DFT results

Task: estimate the HISS result for the (100) surface of Ga5N2P2As [Imm2] (7.3 Å film).
Answer: electron affinity 3.7 eV

Q: What does rVV10 give for a sheet of W3Mo2S6Se4 [Cm] (1 layer)?
A: The electron affinity is 4.1 eV.

Q: What does r²SCAN+rVV10 give for a substitutional P impurity at the S site in a sheet of In2TeS (1 of 9 replaced) (remark: doubtful)?
A: The electron affinity is 5.6 eV.

Task: estimate the DFT-HSE06 result for the (100) surface plane of RaCd2P2 [I4/mmm] (film thickness 8.5 Å).
Answer: electron affinity 3.3 eV

Task: estimate the r²SCAN+D3(BJ) result for a sheet of Hg4TeSO8 [P2] (1 layer).
Answer: electron affinity 4.5 eV

Task: estimate the DFT-HSE06 result for the (110) surface plane of Pb5STe4 [C2/m] (film thickness 8.5 Å).
Answer: electron affinity 3.5 eV

Q: What does DFT-HSE06 give for a neutral Hf vacancy (next to 6 S) in a sheet of Hf2SnS5Se (27-atom cell) (remark: doubtful)?
A: The electron affinity is 4.9 eV.

Q: What does DFT-PBEsol give for the (010) surface plane of HgIn2PbCl4 [C2/m] (film thickness 4.3 Å)?
A: The electron affinity is 3.1 eV.

Task: estimate the HISS+SOC result for the (001) surface plane of BeTlBr3 [C2/m] (film thickness 21.7 Å).
Answer: electron affinity 3.0 eV

Task: estimate the DFT-PBEsol result for the (11-20) surface plane of LiInSe2 [R-3m] (film thickness 11.7 Å).
Answer: electron affinity 4.2 eV

Q: What does rVV10 give for an ultrathin sheet of SnTeS4 [Pmn21] (1L)?
A: The electron affinity is 5.4 eV.

Task: estimate the PBEsol+D3 result for the (100) surface plane of CdZn2SeTe2 [I-4m2] (film thickness 6.4 Å).
Answer: electron affinity 3.7 eV